Calculated properties

| compound | space group | method | net magnetic moment [μB/atom] |
|---|---|---|---|
| orthorhombic CoPSe | Pmn2_1 | DFT-PBEsol | 0.0 |